Simulation summary

The (001) facet of CsTa13GaTe4 (space group No. 47) was studied in DFT-r2SCAN, where its surface energy equals 0.21 J/m².
Ag2S (space group P212121) was studied in DFT-HSE06, where its computed least direct gap equals 1.07 eV. When Ag2S (low-temperature monoclinic, P21/c) is measured, the band gap is 1.0 eV (298 K).
Within DFT-r2SCAN, the (20-1) facet of Co3Ir2Ga4Al (space group No. 12) is found to have a surface energy of 1.82 J/m².
ZrNb2C2 (space group R-3m) was studied in DFT-r2SCAN, where its formation energy equals -0.74 eV per atom.
Within DFT-r2SCAN, the (01-1) facet of CuGeP14 (space group No. 2) is found to have a surface energy of 0.12 J/m².
Within DFT-HSE06, Ba8Si2Te7 (space group No. 13) is found to have a computed least direct gap of 1.47 eV and a computed band gap with spin-orbit coupling of 1.46 eV.
The (111) facet of InGaF4 (space group No. 14) was studied in DFT-r2SCAN, where its surface energy equals 0.36 J/m².
Within DFT-r2SCAN, K2Zr3N4Te (space group P4/nmm) is found to have a bulk modulus of 75 GPa.
Within DFT-r2SCAN, Pd5AuSn2 (space group No. 65) is found to have a density of 12.23 g/cm³, an energy above competing phases of 16 meV/atom, a cohesive energy of 4.24 eV/atom and a states at Fermi level of 0.39 per eV per atom.
Sr4HfIr2TaO12 (space group No. 2) was studied in DFT-r2SCAN, where its net magnetic moment equals 0.05 μB per atom.
SrSn3Sb4 (space group No. 62) was studied in r2SCAN+rVV10, where its net magnetic moment equals 0.00 μB per atom.
Within the study of adsorption in HSE06+D4 (starting from r2SCAN's structures), the (100) facet of Ge11Si6 (space group No. 44) (remark: at this coverage) is found to have an adsorption energy of H by HSE06+D4 of 0.01 eV.